DFT results

With PBE, we obtain for rhombohedral CaMg2Tb2Mn13 (R-3m) a V/N of 16 Å^3/atom.